With r2SCAN + Boltzmann transport with a constant relaxation time, we obtain for Ba5Ga5Sn in No. 187 (r2SCAN structure) (remark: this method missed its lab check on Hall coefficients for a constant mean free path; may not be converged) an ordinary low-field Hall coefficient RH for B ∥ a at 295 K (negative for electrons) of 8.71 ×10⁻¹⁰ m³/C, an ordinary weak-field Hall coefficient at 295 K with the field along the c axis (negative for electron-like carriers) of -10.1 ×10⁻¹⁰ m³/C and a directional mean of the ordinary Hall coefficient for ωcτ ≪ 1 at 295 K (RH < 0 for electrons) of 2.43 ×10⁻¹⁰ m³/C.

With LAK + Boltzmann transport with a constant relaxation time, we obtain for LuAu2 in No. 139 (r2SCAN structure) (remark: the same calculation in r2SCAN missed its lab check on Hall coefficients for a constant mean free path) an ordinary low-field Hall coefficient RH for B ∥ a at 295 K (negative for electrons) of -3.54 ×10⁻¹⁰ m³/C, an ordinary weak-field Hall coefficient at 295 K with the field along the c axis (negative for electron-like carriers) of 0.941 ×10⁻¹⁰ m³/C and a directional mean of the ordinary Hall coefficient for ωcτ ≪ 1 at 295 K (RH < 0 for electrons) of -2.04 ×10⁻¹⁰ m³/C.

Calculations on LiPtGa2 in No. 225 with r2SCAN + Boltzmann transport with electron-phonon scattering (remark: this method missed its lab check on Hall coefficients for a constant mean free path) yield a weak-field ordinary Hall coefficient at 295 K of 1.22 ×10⁻¹⁰ m³/C and a phonon-limited Hall mobility μH at 295 K of 11 cm²/Vs.

With PBEsol + Boltzmann transport with a constant relaxation time, we obtain for cubic Laves phase NaAu2 (r2SCAN structure) (remark: the same calculation in r2SCAN missed its lab check on Hall coefficients for a constant mean free path) a weak-field ordinary Hall coefficient at 295 K of -0.856 ×10⁻¹⁰ m³/C.

Calculations on Ti2Ni2In in No. 136 (r2SCAN structure) with HSE06 + Boltzmann transport with a constant relaxation time (remark: the same calculation in r2SCAN missed its lab check on Hall coefficients for a constant mean free path; so anisotropic that a polycrystal's value can lie far from the mean) yield an ordinary low-field Hall coefficient RH for B ∥ a at 295 K (negative for electrons) of 3.58 ×10⁻¹⁰ m³/C, an ordinary weak-field Hall coefficient at 295 K with the field along the c axis (negative for electron-like carriers) of 8.87 ×10⁻¹⁰ m³/C and a directional mean of the ordinary Hall coefficient for ωcτ ≪ 1 at 295 K (RH < 0 for electrons) of 5.34 ×10⁻¹⁰ m³/C.

Calculations on B2 TiOs (r2SCAN structure) with PBEsol + Boltzmann transport with a constant relaxation time (remark: the same calculation in r2SCAN missed its lab check on Hall coefficients for a constant mean free path) yield a weak-field ordinary Hall coefficient at 295 K of 5.24 ×10⁻¹⁰ m³/C.

Calculations on TaCoSi in No. 62 (r2SCAN structure, axes b < a < c) with HSE06 + Boltzmann transport with a constant mean free path (remark: the same calculation in r2SCAN missed its lab check; the mean Hall coefficient's sign depends on the scattering that is assumed) yield an ordinary low-field Hall coefficient RH for B ∥ a at 295 K (negative for electrons) of -12.2 ×10⁻¹⁰ m³/C, an ordinary Hall coefficient for B ∥ b and ωcτ ≪ 1 at 295 K (RH < 0 for electrons) of 13.1 ×10⁻¹⁰ m³/C, an ordinary weak-field Hall coefficient at 295 K with the field along the c axis (negative for electron-like carriers) of 1.21 ×10⁻¹⁰ m³/C and a directional mean of the ordinary Hall coefficient for ωcτ ≪ 1 at 295 K (RH < 0 for electrons) of 0.708 ×10⁻¹⁰ m³/C.

Calculations on B2 YCd in No. 221 with RPBE + Boltzmann transport with electron-phonon scattering (remark: the same calculation in r2SCAN missed its lab check on Hall coefficients for a constant mean free path) yield a weak-field ordinary Hall coefficient at 295 K of 0.906 ×10⁻¹⁰ m³/C and a phonon-limited Hall mobility μH at 295 K of 2.9 cm²/Vs.

With LAK + Boltzmann transport with a constant relaxation time, we obtain for β1-PdZn (r2SCAN structure) (remark: the same calculation in r2SCAN missed its lab check on Hall coefficients for a constant mean free path; the mean Hall coefficient's sign depends on the scattering that is assumed; so anisotropic that a polycrystal's value can lie far from the mean) an ordinary low-field Hall coefficient RH for B ∥ a at 295 K (negative for electrons) of -0.149 ×10⁻¹⁰ m³/C, an ordinary weak-field Hall coefficient at 295 K with the field along the c axis (negative for electron-like carriers) of 1.13 ×10⁻¹⁰ m³/C and a directional mean of the ordinary Hall coefficient for ωcτ ≪ 1 at 295 K (RH < 0 for electrons) of 0.278 ×10⁻¹⁰ m³/C.

With r2SCAN + Boltzmann transport with a constant mean free path, we obtain for V3Zn2N in No. 213 (r2SCAN structure) (remark: this method missed its lab check) a weak-field ordinary Hall coefficient at 295 K of -20.9 ×10⁻¹⁰ m³/C.

With PBEsol + Boltzmann transport with a constant mean free path, we obtain for NaPt3O4 in No. 223 (r2SCAN structure) (remark: the same calculation in r2SCAN missed its lab check) a weak-field ordinary Hall coefficient at 295 K of -0.698 ×10⁻¹⁰ m³/C.

With r2SCAN + Boltzmann transport with a constant relaxation time, we obtain for Sc4Ir7Ge6 in No. 229 (r2SCAN structure) (remark: this method missed its lab check on Hall coefficients for a constant mean free path) a weak-field ordinary Hall coefficient at 295 K of -2.56 ×10⁻¹⁰ m³/C.